First-principles data

r2SCAN on r2SCAN+rVV10 geometries gives one N2 molecule in ZrSiO₄ in the amorphous state (at one cell's bottleneck, centred 1.91 Å from the nearest atom of the undisturbed glass, closest contact N to O 2.21 Å) (remark: not checked against measurements; a learned potential made the glass; bonds of the glass change; what the saddle joins is unconfirmed; the barrier is only a lower bound for its path) a barrier to permeation (highest point of the easiest path through the glass, relative to the free gas) of 2.49 eV and a barrier to diffusion (highest point of the easiest path through the glass, relative to the lowest site) of 1.99 eV. r2SCAN on r2SCAN+rVV10 geometries gives one NH3 molecule in BSG oxide with a 4:15 B-to-Si atomic ratio (simulation cell Si₃₀B₈O₇₂) (at one cell's bottleneck, in a ring of 7 Si and 7 O atoms, centred 1.27 Å from the nearest atom of the undisturbed glass, closest contact H to O 1.86 Å) (remark: not checked against measurements; the glass is a bond-switching model; a lower path may be missing) a barrier to permeation (highest point of the easiest path through the glass, relative to the free gas) of 0.91 eV and a barrier to diffusion (highest point of the easiest path through the glass, relative to the lowest site) of 1.74 eV. r2SCAN on r2SCAN+rVV10 geometries gives one He atom in amorphous Y2Si2O7 (at one cell's bottleneck, in a ring of 2 Y, 2 Si and 4 O atoms, centred 1.67 Å from the nearest atom of the undisturbed glass, closest contact He to O 2.11 Å) (remark: not checked against measurements; a learned potential made the glass) a barrier to permeation (highest point of the easiest path through the glass, relative to the free gas) of 1.38 eV and a barrier to diffusion (highest point of the easiest path through the glass, relative to the lowest site) of 1.30 eV. r2SCAN on r2SCAN+rVV10 geometries predicts that one N2 molecule in amorphous Si₄₀O₇₀ cell representing SiOₓ at x = 1.75 (at one cell's bottleneck, in a ring of 7 Si and 6 O atoms, centred 2.38 Å from the nearest atom of the undisturbed glass, closest contact N to O 2.63 Å) (remark: not checked against measurements; the glass is a bond-switching model) has a barrier to permeation (highest point of the easiest path through the glass, relative to the free gas) of 0.71 eV and a barrier to diffusion (highest point of the easiest path through the glass, relative to the lowest site) of 0.79 eV. rev-vdW-DF2 on r2SCAN+rVV10 geometries gives one Kr atom in SnO₂ in the amorphous state (remark: not checked against measurements; a learned potential made the glass; in some cells a lower path may be missing, or what the saddle joins is unconfirmed, or one of the path's saddles is unconfirmed, so the barrier may be too low, or the top is approximate, as no saddle converged) a barrier to permeation (highest point of the easiest path through the glass, relative to the free gas, median over 5 cells) of 6.03 eV and a barrier to diffusion (highest point of the easiest path through the glass, relative to the lowest site, median over 5 cells) of 3.40 eV. PBE0-D3(BJ) on r2SCAN+rVV10 geometries predicts that one triplet O2 molecule in SiOCN (amorphous, 11 at% H, model formula Si₄₀O₄₀N₁₈C₁₀H₁₄) (at one cell's bottleneck, in a ring of 12 Si, 5 C, 4 N and 3 O atoms, centred 1.34 Å from the nearest atom of the undisturbed glass, closest contact O to H 2.14 Å) (remark: not checked against measurements; the glass is a bond-switching model; the search can miss sites where the gas takes an electron or reacts; the barrier is only a lower bound for its path) has a barrier to permeation (highest point of the easiest path through the glass, relative to the free gas) of 0.61 eV and a barrier to diffusion (highest point of the easiest path through the glass, relative to the lowest site) of 0.87 eV. PBE0-D3(BJ) on r2SCAN+rVV10 geometries predicts that one N2 molecule in As₂Se₃ in the amorphous state (at one cell's bottleneck, centred 2.44 Å from the nearest atom of the undisturbed glass, closest contact N to Se 2.86 Å) (remark: not checked against measurements; a learned potential made the glass; the top is approximate, as no saddle converged) has a barrier to permeation (highest point of the easiest path through the glass, relative to the free gas) of 0.54 eV and a barrier to diffusion (highest point of the easiest path through the glass, relative to the lowest site) of 0.74 eV. PBE0-D3(BJ) on r2SCAN+rVV10 geometries predicts that one Ne atom in MgAl₂O₄ in the amorphous state (at one cell's bottleneck, in a ring of 2 Al, 2 Mg and 4 O atoms, centred 1.2 Å from the nearest atom of the undisturbed glass, closest contact Ne to Mg 1.93 Å) (remark: not checked against measurements; a learned potential made the glass; bonds of the glass change) has a barrier to permeation (highest point of the easiest path through the glass, relative to the free gas) of 2.55 eV and a barrier to diffusion (highest point of the easiest path through the glass, relative to the lowest site) of 2.12 eV.